- Fe (Im-3m): RPBE cohesive energy per atom 4.27 eV per atom [experiment: cohesive energy 4.28 eV per atom (0 K)]
- palladium (No. 225): r2SCAN+rVV10 (remark: this method wrongly makes the bulk metal magnetic) cohesive energy per atom 4.44 eV per atom [experiment: cohesive energy 381 kJ/mol (sublimation enthalpy)]
- osmium (No. 194): RPBE cohesive energy per atom 7.59 eV per atom [experiment: cohesive energy 8.19 eV per atom (heat of sublimation)]
- wolfram (No. 229): r2SCAN+rVV10 cohesive energy per atom 8.35 eV per atom [experiment: cohesive energy 8.81 eV per atom (sublimation energy at 0 K)]
- elemental ruthenium (No. 194): DFT-PBEsol cohesive energy per atom 7.77 eV per atom [experiment: Ru (hcp, P63/mmc): cohesive energy 642.7 kJ/mol (sublimation enthalpy at 298 K)]
- Ni (Fm-3m): r2SCAN+rVV10 cohesive energy per atom 4.85 eV per atom [experiment: cohesive energy 431 kJ/mol]
- gold (No. 225): rev-vdW-DF2 cohesive energy per atom 3.37 eV per atom [experiment: cohesive energy 368.2 kJ/mol]
- zirconium (No. 194): rev-vdW-DF2 cohesive energy per atom 6.35 eV per atom [experiment: Zr (hexagonal, P63/mmc): cohesive energy 6.25 eV per atom]